According to RPBE on r²SCAN geometries, osmium diffusing by the vacancy mechanism in cubic Mo3Si in Pm-3n, No. 223 (replacing molybdenum, with a molybdenum-site vacancy as its partner) (remark: not checked against measurements) has a solute–vacancy binding enthalpy at 0 K (positive when the pair is bound) of 0.43 eV. According to TASK on r²SCAN geometries, V-doped SiGe (F-43m, 6.25% of Ge sites substituted, 1.5×10²¹ cm⁻³) (long-range-ordered alloy, regularly spaced neutral dopants, constrained to the pristine r2SCAN cell, no SO coupling) (remark: the same calculation in HSE06 missed its lab check) has an optical effective mass m*_opt (undoped host, rigid bands, same hole concentration) of 0.321 m_0 and an unscreened plasmon energy of the undoped host at matched hole density in the rigid-band approximation (RBA) of 2.51 eV. At the PBEsol ΔSCF on r²SCAN geometries level, yttrium substituting for germanium paired with an oxygen-site vacancy in alpha-quartz GeO2 (charge +1, atom: O with 3 Ge at 1.89 to 1.93 Å, 1.9 Å from the defect) (remark: such values missed their lab check) shows an O 1s core-level shift relative to the perfect crystal of 2.21 eV. According to LAK on r²SCAN geometries, an O atom (bonded to 2 Ga; 2.77 Å from the defect) at an O vacancy holding one H (charge +1; as H on metal; the missing O was bonded to 3 Ga; nearest metals Ga at 1.9 Å, Ga at 2.0 Å, Ga at 2.4 Å, Ga at 2.8 Å and Ga at 3.6 Å) in non-crystalline Ga2O3 (remark: such values missed their lab check; a learned potential made the glass; the sign means little, as η is near 1) has a ¹⁷O NMR quadrupolar coupling parameter C_Q of -4.35 MHz. At the GGA-PBEsol level, the band of the free N-H stretch of weakly hydrogen-bonded NH2 bonded to Si (one mode per cell) at the reacting site before the step N-HfCl2(NH2)* + NH3 → N-HfCl(NH2)2* + HCl (earlier: HfCl4 binds at N-H and loses Cl as HCl, then NH3 replaces the grafted group's Cl with NH2, releasing HCl) on β-Si3N4(0001) with 6.0 NH2 and 6.0 NH per nm² (1.5 nm² cell) (remark: not checked against measurements; rough, from few k-points) shows an integrated IR absorption intensity per cell, summed over both in-plane polarisations of 39 km/mol. According to r²SCAN+rVV10, the band of the Si-O stretch of OH bonded to Si (mixed with the motion of the slab's own bonds; Si-O stretch of O bonded to Mo and Si; the lower in wavenumber of 2 such; 5 modes per cell) at the reacting site after the step O-H* + O-MoCl4* → (O)2MoCl3* + HCl (earlier: MoCl5 binds at O-H and loses Cl as HCl) on a-SiO2 surface at a coverage of 4.1 OH/nm² (supercell cross-section 1.5 nm²) (remark: such values missed their lab check in r2SCAN+rVV10; one small patch, and a learned potential made the glass; the product may have lower forms) has a minimum harmonic wavenumber among the band's modes of 936 cm^-1 and a max. harmonic freq. in the band of 998 cm^-1. At the RPBE//r²SCAN+rVV10 level, the removal of one surface atom as NbO2(g) on initially bare NbN(100), after replacing 2.6 N per nm² by O (0.78 nm² cell) (remark: not checked against measurements; a rebuilt layer, which a real surface needn't reach; an upper bound) shows a ΔE_rem (minimum over sites found, any ligands supplied by the surface) of 5.75 eV. At the r2SCAN meta-GGA level, sodium substituting for zinc paired with an oxygen-site vacancy in zincite (ZnO) (spin-polarized, total moment 0 μB at charge state +1 and 1 μB at charge state 0) (remark: one charge is never the lowest (negative U); one charge would lose its carrier to a band; such barriers missed their lab check, and real ones can be far lower) shows an electron capture barrier Eb (classical, CCD, initial charge state q = +1) of 0.33 eV. At the LC-ωPBE-D3(BJ)/SMD//B3LYP-D4 level, the aqueous-phase reaction between H2O2 and AlCl2(AsH2)(H2O) forming H2O and AlCl2(OAsH2)(H2O) (undissociated solutes at 1 mol L⁻¹ in pure water, no explicit solvent molecules) (remark: checked against only a few measurements) shows a Gibbs free energy of reaction at 25 °C of -389.0 kJ/mol. According to HSE06 hybrid DFT, N on O's site near the interface of amorphous HfO2 on amorphous In3GaZn2O8 (0.5 Å into the amorphous In3GaZn2O8 from interface 1, at a site bonded to 1 Ga + 1 Hf + 1 Zn) (remark: one site in one model; a metastable level; the glass itself may hold the carrier; includes a wider rearrangement of the stack; not converged with the cell's size; its depth differs with its charge; this method missed its lab check) has a (+5/+4) charge transition level above the a-In3GaZn2O8 VBM of 2.02 eV, a (+5/+4) charge transition level below the CBM of amorphous In3GaZn2O8 of 0.24 eV, a (+5/+4) charge transition level above the a-HfO2 VBM of 2.42 eV, a (+5/+4) charge transition level below the CBM of amorphous HfO2 of 3.13 eV, a (+4/+3) charge transition level above the a-In3GaZn2O8 VBM of 1.47 eV and a (+4/+3) charge transition level below the CBM of amorphous In3GaZn2O8 of 0.79 eV. According to r²SCAN+rVV10, a surface O atom (bonded to 2 Ti, and to Cl of the adsorbate; 0.9 Å below the adsorbate-free surface's top heavy atom) beside intact adsorbed ClF3 on hydroxylated anatase TiO2 (001) facet with 4.7 singly coordinated OH groups per nm² (coverage 0.78 × 10¹⁴ cm⁻²) (remark: the real surface's full reconstruction is left out; partly dissociated, with a bond stretched by over 18%) has a smallest bonded O–Ti distance of 1.96 Å, a longest O–Ti bond length of 2.16 Å and a surface–adsorbate O–Cl bond length of 1.77 Å. At the rev-vdW-DF2 level, CH3CH2I adsorbed at Ru(0001) with 3.1 nm⁻² of pre-adsorbed Me-amd (1.59 nm² cell, Me-amd: N,N'-dimethylacetamidinate) (remark: this method missed its lab check on clean surfaces) shows a chemisorption or physisorption energy (negative if bound) of -0.60 eV. At the PBEsol on r²SCAN+rVV10 geometries level, wurtzite Al0.67Sc0.33N(0001) grown on W(110) and capped with Al(111), under short-circuit conditions (8 cation planes thick, ordered alloy with zigzag chains of the rarer cation, bcc W and fcc Al strained to fit the film, abrupt single-domain model) (remark: not checked against measurements; an electrode reconstructed; such voltages were far off in lab checks, mostly with the wrong sign) shows a built-in potential difference at zero D field (electron SBH, top minus bottom) of -0.14 V. According to rev-vdW-DF2 on r²SCAN+rVV10 geometries, the reaction As-As + H2 → As-H + H-As of one molecule with one As-As bond in glassy As2Se3 (reaction at the bond whose TS lies lowest of those examined) (remark: barely checked against measurements; a learned potential made the glass; probably about 0.2 eV too low, to judge by coupled cluster on molecules) has a transition-state energy above the molecule's lowest state beside the bond of 1.46 eV. According to HSE06 at r²SCAN's lattice, Mg on Hf's site next to N on O's site in HfZrO4 in Pc (polar orthorhombic phase, Hf and Zr in alternate (001) planes, charge +2, at a 3-fold site of O, C1 symmetry, local vibrational mode: the 2nd highest of 2, an asymmetric O-N-O stretch) (remark: its lab check passed, but had no case like this) has a harmonic vibrational wavenumber of 1029 cm^-1. According to DD-RSH-CAM, Ir on Sc's site in ScAl7N8 in Cm (an ordered alloy) (remark: spin-orbit coupling matters here, and is left out; less sure for a partly filled d or f shell; a charge may not be stable; the carriers may be the host's own) has a trap level Et − Ev (+3/+2) of 0.18 eV and a trap depth Ec − Et (+3/+2) of 5.82 eV. At the r²SCAN with a full core hole level, an O atom (of a hydroxyl; neighbours Ga at 1.83 Å (which has 4 O), Zn at 1.92 Å (4 O); H at 0.981 Å; 0.98 Å from the defect) at interstitial H (charge +1; as a hydroxyl; nearest metals Ga at 2.4 Å, Zn at 2.6 Å, Ga at 2.7 Å, Ga at 2.9 Å and Zn at 3.0 Å) in a-InGaZnO (In:Ga:Zn = 1:3:2) (convolved with a 1 eV broadening function, energies calibrated on the observed peak of ZnO) (remark: such values missed their lab check; a learned potential made the glass) shows an onset energy of the oxygen K-edge NEXAFS spectrum at the 0.25 Mb level of 534.44 eV, an O K-edge XAS centroid (528–548 eV) of 539.78 eV, an O K-edge XAS peak position (1st of 2 peaks) of 537.5 eV and an E_peak (O K-edge XAS, 2nd of 2 peaks) of 545.5 eV. According to HSE06 hybrid DFT, Mg on Ga's site next to interstitial H in zinc-blende GaP in F-43m (charge -1, spin 1/2, about Cs symmetry, nucleus: P with 1 H at 1.55 Å, 3 Ga at 2.34 to 2.49 Å and 1 Mg at 2.49 Å, 2.49 Å from the atom with the most spin) (remark: this charge is never the stable one; the isotropic part lacks core polarization) has an isotropic ³¹P hyperfine coupling constant of 506 MHz and a dipolar ³¹P hyperfine coupling T (A∥ = A_iso + 2T) of -28.5 MHz. At the r2SCAN meta-GGA level, a Ga atom (bonded to 4 O; 2.70 Å from the defect) at interstitial H (charge +1; as a hydroxyl; nearest metals Ga at 2.4 Å, Zn at 2.5 Å, Ga at 2.7 Å, Zn at 2.8 Å and In at 2.9 Å) in a-InGaZnO (In:Ga:Zn = 1:1:2) (remark: not checked against measurements; a learned potential made the glass; without the cell's charged background, about 0.2 eV higher per unit of positive charge; with the core hole its sign may differ) shows an initial-state Ga 1s core-level shift (CLS) from the mean Ga binding energy in the defect-free film of 0.04 eV and a Ga 1s BE shift (initial state only, same atom, defective minus pristine) of 0.17 eV. According to r2SCAN meta-GGA, BAs in F-43m (under a constant hydrostatic tension of 2 GPa, in shear on (111) along [11-2], other stresses relaxed, stress and strain counted from the hydrostatic state) has a shear-induced dilatation at 1.4% shear strain of 0.0 %, a shear-induced dilatation at 3.5% shear strain of 0.0 %, a shear-induced dilatation at 7% shear strain of 0.0 %, a shear-induced dilatation at 10.5% shear strain of 0.1 %, a shear-induced dilatation at 14% shear strain of 0.1 % and a shear-induced dilatation at 17.5% shear strain of 0.1 %. At the transition-state theory on r²SCAN+rVV10 level, the etch step Cl2(g) → Cl (on a further Si) + Cl (on a further Si), with the surface's Si-Si and Si-Si parted, and Si-H formed (the first reaction of Cl2 near the Si-Si back bond of (*Si)2SiCl2; once the site has reacted with 1 HCl) on Si(111) terminated with one H per outermost Si atom (1.15 nm^2 surface supercell) (remark: this method missed its lab check on barriers; another bond may react more easily) shows a lg(r/s⁻¹) per free surface site at 25 °C, starting from the gas at a pressure of 1 Torr of -3.7, a lg(r/s⁻¹) per free surface site at 250 °C, starting from the gas at a pressure of 1 Torr of -0.7, a lg(r/s⁻¹) per free surface site at 600 °C, starting from the gas at a pressure of 1 Torr of 1.1, a log10 k (k in s⁻¹) at 25 °C, starting from the adsorbed state of 2.3, a log10 k (k in s⁻¹) at 250 °C, starting from the adsorbed state of 6.8 and a log10 k (k in s⁻¹) at 600 °C, starting from the adsorbed state of 9.3. According to r²SCAN+rVV10, an α-In2Se3-type monolayer of In2Se2Te (Se-In-Te-In-Se from the bottom) (uniform polarization reversal at fixed lattice, starting with the fourfold metal below and sixfold above, s is the path length over all atoms) (remark: not checked against measurements) has an electrostatic potential difference at s = 2.07 Å (top vacuum minus bottom vacuum) of -0.45 V, an electrostatic potential difference at s = 2.39 Å (top vacuum minus bottom vacuum) of -0.22 V and an electrostatic potential difference at s = 2.63 Å (top vacuum minus bottom vacuum) of 0.00 V. According to RPBE on rescaled r²SCAN geometries, a free-standing (10-10) nanofilm (thickness 0.44 nm) of trigonal Al3Pt2 in P-3m1, No. 164 (4 atomic layers, symmetric Al termination) has a density of states at the Fermi level of 0.334 states/(eV atom). According to r²SCAN+rVV10, a free-standing rock-salt (Fm-3m) GaN(110) slab with 10 cation layers (2 by 2 cell, each surface having taken up 3 H2O for every 50 Å²) (remark: not checked against measurements; the film's outer layers changed phase; sensitive to the arrangement of H; the k-mesh can miss a band edge) has an electron affinity from the bulk CBM, averaged over both surfaces of 2.71 eV.